When monoclinic La2MnZrS6 in P2_1/c, monoclinic is calculated with DFT-r2SCAN, the band gap pressure coefficient is -55.3 meV/GPa, the calculated hydrostatic deformation potential of the gap (dE_g/dlnV) is 4.09 eV, the calculated volume deformation potential of the minimum direct band gap is 3.30 eV, the volume dependence of the magnetic moment, ∂ln m/∂ln V is 0.10 and the bulk modulus (K) is 74.0 GPa. We ran r²SCAN+rVV10 on antimony-121 Mössbauer spectra of monoclinic Cs4SbBr in C2/c, monoclinic and found that its isomeric shift of Sb referred to InSb is 0.53 mm/s, its Mössbauer quadrupole coupling of antimony is -5.29 mm/s, its principal component of the electric field gradient at the antimony site is 12.1 ×10²¹ V/m² and its ηQ(Sb) is 0.27. We ran r²SCAN+rVV10 on monoclinic InPS4 in C2/m, monoclinic and found that its mdh* is 3.7 m₀, its effective density of states in the valence band at 300 K is 1.8e+20 cm^-3 and its splitting of the top two valence bands is 0.11 eV. When CH3NH3C4H5O6 in P1 is calculated with r²SCAN+rVV10, the N 2p orbital occupancy per atom is 3.7 and the mean energy of the filled nitrogen 2p states measured from the valence band edge is -6.94 eV. We ran r²SCAN shifted to the HSE06 gap on triclinic US2O9 in P-1, triclinic and found that its photon energy hν at the 1 per micron onset of direct absorption is 4.70 eV, its calculated absorption onset energy minus bandgap is 0.06 eV, its photon energy hν at the 10 per micron onset of direct absorption is 4.94 eV, its direct optical absorption coefficient α at λ = 589 nm is 0.00 per μm and its photovoltaic efficiency limit of a 0.5 μm film from direct optical transitions is 0.0 %. We ran DFT-r2SCAN on monoclinic CuAl2CrTi2S8 in Cm, monoclinic and found that its principal component of the electric field gradient at the copper site is 1.52 ×10²¹ V/m², its ηQ(Cu) is 0.44, its modulus of the copper nuclear quadrupole coupling e²Qq/h is 8.08 MHz, its highest pure quadrupole resonance frequency of copper is 4.17 MHz, its principal component of the electric field gradient at the chromium site is -1.26 ×10²¹ V/m² and its ηQ(Cr) is 0.18. We ran r²SCAN+rVV10 on monoclinic Cs3AcPu2Te6 in C2/m, monoclinic and found that its principal component of the electric field gradient at the actinium site is 8.37 ×10²¹ V/m² and its ηQ(Ac) is 0.11. When tetragonal Y4BiTe3 in I4/mmm, tetragonal is calculated with r²SCAN+rVV10, the shear modulus μ is 31.2 GPa, the elastic modulus (E) is 80.9 GPa, the Poisson coefficient is 0.30, the calculated density is 6.68 g/cc, the bulk modulus (K) is 66.6 GPa and the elastic anisotropy (universal index) is 3.8. We ran DFT-r2SCAN on RuCuZn4 in Cmmm and found that its real part of the dielectric constant at a wavelength of 633 nm is -0.11 and its ε″(633 nm) is 16. We ran DFT-HSE06 on monoclinic C14H20N2O2S in P2_1, monoclinic and found that its calculated Eg is 5.02 eV. We ran DFT-r2SCAN on tetragonal Pd12Cu3Al in P4/mmm, tetragonal and found that its interband part of Im ε(ω) at a photon energy of 3 eV is 9.6 and its interband part of Im ε(ω) at a photon energy of 5 eV is 5.8. When orthorhombic FeRh2Pt in Pmm2, orthorhombic is calculated with DFT-r2SCAN, the abs. cross section per particle volume (small sphere in water, 400–700 nm) is 8.3 μm²/μm³ and the abs. cross section per particle volume (small sphere in water, 700–1350 nm) is 2.4 μm²/μm³. We ran r²SCAN shifted to the HSE06 gap on monoclinic Na2PmHoS4 in P2/m, monoclinic (remark: 4f levels left out) and found that its photon energy hν at the 1 per micron onset of direct absorption is 3.78 eV, its calculated absorption onset energy minus bandgap is 0.66 eV, its photon energy hν at the 10 per micron onset of direct absorption is 3.90 eV, its direct optical absorption coefficient α at λ = 589 nm is 0.00 per μm and its photovoltaic efficiency limit of a 0.5 μm film from direct optical transitions is 0.7 %. When monoclinic Ca2RuP4 in P2_1/c, monoclinic is calculated with DFT-r2SCAN, the hole effective mass mh* at 17° from [100] is 0.52 m₀, the hole effective mass along [010] is 0.77 m₀ and the hole effective mass at 17 degrees from the direction perpendicular to the ab plane is 1.2 m₀. When tetragonal Zr8Cu3Ag in P4/mmm, tetragonal is calculated with DFT-r2SCAN, the bare conduction-electron plasma energy Ep is 3.33 eV, the smallest principal value of unscreened ħω_p is 2.81 eV, the lowest plasmon frequency is 13.68 eV, the negative of the ratio of the real to the imaginary part of the permittivity at 633 nm is 0.02, the solar energy absorption of an opaque layer is 39 % and the luminous transmittance of a 10 nm thick film is 18 %. When K6CaCl8 in Fm-3m is calculated with DFT-HSE06, the calculated direct band gap is 6.70 eV and the calculated energy gap including spin-orbit interaction is 6.66 eV. We ran DFT-r2SCAN on cubic TaMnRuAl in F-43m, cubic and found that its minimum Mn–Al interatomic distance is 2.63 Å, its minimum Ta–Mn interatomic distance is 2.63 Å and its minimum Ta–Ru interatomic distance is 2.63 Å. When monoclinic Cs2MgU2S6 in C2/m, monoclinic is calculated with r²SCAN+rVV10, the modulus of the magnesium nuclear quadrupole coupling e²Qq/h is 1.74 MHz and the highest pure quadrupole resonance frequency of magnesium is 0.489 MHz. When LaYSbAs in R3m is calculated with r²SCAN+rVV10 (remark: metallic, and in good metals electrons carry most of the heat), the K/μ is 1.64, the compressional wave velocity is 4.55 km/s, the transverse sound velocity is 2.64 km/s, the average acoustic velocity is 2.93 km/s, the θD is 282 K and the minimum lattice thermal conductivity κ_min is 0.57 W/m-K. We ran DFT-r2SCAN on monoclinic Ca2Ru2Ga3 in C2/m, monoclinic and found that its Ca 3d partial density of states at the Fermi level per eV per Ca atom is 0.18, its Ru 4d partial density of states at the Fermi level per eV per Ru atom is 0.89, its Ga 4s partial density of states at the Fermi level per eV per Ga atom is 0.037 and its Ga 4p partial density of states at the Fermi level per eV per Ga atom is 0.33. We ran DFT-r2SCAN on tetragonal Fe2CoGe in P4/mmm, tetragonal (remark: metallic, and in good metals electrons carry most of the heat) and found that its K/μ is 2.11, its compressional wave velocity is 5.36 km/s, its transverse sound velocity is 2.89 km/s, its average acoustic velocity is 3.22 km/s, its θD is 417 K and its minimum lattice thermal conductivity κ_min is 1.2 W/m-K. We ran DFT-r2SCAN on trigonal Zr3AuCN in P-3m1, trigonal and found that its B0 is 182 GPa. When orthorhombic Ca3MgSn in Cmcm, orthorhombic is calculated with DFT-r2SCAN, the principal component of the electric field gradient at the magnesium site is 0.65 ×10²¹ V/m², the ηQ(Mg) is 0.05, the modulus of the magnesium nuclear quadrupole coupling e²Qq/h is 3.14 MHz, the highest pure quadrupole resonance frequency of magnesium is 0.942 MHz, the principal component of the electric field gradient at the tin site is -7.95 ×10²¹ V/m² and the ηQ(Sn) is 0.43. When orthorhombic Ba3Sr2In3 in Immm, orthorhombic is calculated with DFT-r2SCAN, the shear modulus μ is 12.7 GPa, the elastic modulus (E) is 31.1 GPa, the Poisson coefficient is 0.23, the calculated density is 4.50 g/cc, the bulk modulus (K) is 18.8 GPa and the elastic anisotropy (universal index) is 0.53. When monoclinic BaPrAlSe4 in P2_1/m, monoclinic is calculated with r²SCAN+rVV10 shifted to the HSE06 gap, the refractive index in the long-wavelength limit is 2.44, the ε_inf is 5.93, the refractive index at 589 nm is 2.59, the long-wavelength refractive-index anisotropy is 0.067, the birefringence at a wavelength of 589 nm is 0.057 and the photon energy hν at the 1 per micron onset of direct absorption is 3.05 eV. When K2HfTe3O12 in R-3m is calculated with DFT-r2SCAN, the convex hull distance ΔE_hull is 0.0 meV atom⁻¹, the atomisation energy per atom is 4.48 eV per atom, the calculated density is 5.11 g/cc and the formation energy with SOC is -1.744 eV per atom. When tetragonal Y5SiTe4 in I4/m, tetragonal is calculated with r²SCAN+rVV10, the Y 4d orbital occupancy per atom is 2.1, the Si 3p orbital occupancy per atom is 3.3, the centre of gravity of the occupied Si 3p states with respect to the Fermi energy is -2.18 eV, the Te 5s orbital occupancy per atom is 1.6, the centre of gravity of the occupied Te 5s states with respect to the Fermi energy is -12.72 eV and the Te 5p orbital occupancy per atom is 4.5. When monoclinic Ca3Cu4Ga2 in C2/m, monoclinic is calculated with DFT-r2SCAN, the intensity reflection coefficient at 450 nm is 60 %, the intensity reflection coefficient at 550 nm is 60 %, the intensity reflection coefficient at 633 nm is 63 % and the intensity reflection coefficient at 650 nm is 64 %. We ran DFT-r2SCAN on tetragonal RbK2IF8 in I-4m2, tetragonal and found that its average volume of rubidium atoms by Bader partitioning is 24.2 Å^3, its average volume of potassium atoms by Bader partitioning is 19.5 Å^3, its average volume of iodine atoms by Bader partitioning is 11.9 Å^3 and its average volume of fluorine atoms by Bader partitioning is 15.3 Å^3. When Ca2In8Bi in P4/mmm is calculated with DFT-r2SCAN, the mean atoms-in-molecules (AIM) charge on Ca is 1.30 e, the mean atoms-in-molecules (AIM) charge on In is -0.30 e and the mean atoms-in-molecules (AIM) charge on Bi is -0.23 e. When tetragonal NdPt2Ge2 in P4/nmm, tetragonal is calculated with DFT-r2SCAN, the reflectance dip wavelength is 500 nm and the reflectance at the dip is 36 %. We ran DFT-r2SCAN on orthorhombic Rh2Pd3Pt3 in Pmmm, orthorhombic and found that its average volume of rhodium atoms by Bader partitioning is 14.1 Å^3, its average volume of palladium atoms by Bader partitioning is 14.0 Å^3 and its average volume of platinum atoms by Bader partitioning is 16.2 Å^3.